DFT results

crystal; space group; system; method; result
(010)-oriented orthorhombic GeSi7 surface; Cmm2, no. 35; 14.2-Å-thick slab passivated with hydrogen; PBE; surface energy relative to the bulk and H2 molecules 0.435 J/m²
SiNb2N3; P-3m1; -; PBE; volume 9.8 Å³ per atom
rhombohedral SnSb2Se2Te2; R3m, no. 160; free-standing 2D crystal, layer number N = 1; PBE+D3(BJ); "mean distance to the nearest neighbour 2.928 Å; height between the outermost atoms 10.61 Å; lattice constant a 4.177 Å"
monoclinic W3MoS6Se2; Cm, no. 8; -; PBE+D3(BJ); mean spacing of the layers 6.120 Å
CoNiSi2; -; (010) thin film, thickness t ≈ 12 Å (ordered-cell indices); r2SCAN; work function 4.18 eV
orthorhombic Sr2TiO4 (strontium orthotitanate); Fmmm, no. 69; neutral Ti vacancy (VTi), biaxially strained by -2% in the (110) plane (ordered-cell indices), supercell of 35 atoms, chemical potentials of the pure elements; PBE; formation energy 14.42 eV
Si3Ge5; P-43m; -; PBEsol; "transverse speed of sound in a polycrystal 3.568 km/s; elastic Debye temperature 420.6 K"
tetragonal TaRu2Al; P4/mmm, no. 123; Nb-on-Ta substitution (NbTa), 1/8 substitution; MACE-MPA-0 (machine-learned potential); substitution energy 0.40 eV